First-principles data

[PBEsol] YNiIn2 in Cmcm, #63, (001) face, t_film = 10.9 Å: density of states within about 0.2 eV of the Fermi energy = 0.758 states/eV per atom